| compound | space group | theory | volume [Å³ per atom] |
|---|---|---|---|
| Zr2WTi3 | R-3m | r2SCAN | 19.0 |